Computed values

Task: estimate the SCAN result for MnFeNi2 (#25) (-3.6% uniaxial deformation along [100]) (remark: doubtful: the result may owe much to the strain of another method's geometry).
Answer: net magnetic moment μ 1.70 μ_B/atom